According to HISS, BaMgAsH (space group P3m1) has a calculated smallest direct gap of 3.267 eV and a hole mass (harmonic mean over directions) of 0.580 m_e.

At the DFT-HSE06 level, the (010) surface of LuO2 (space group C2/m) (7.1 Å film) shows a calculated smallest direct gap of 3.878 eV.

According to HSEsol, BaO₆Br₂ (space group C2/c) has a calculated smallest direct gap of 5.958 eV.

According to r2SCAN+SOC, CsRbBr₂F₂(1 0 0) surface (space group I4mm) (8.3 Å thick film) has a calculated smallest direct gap of 2.053 eV.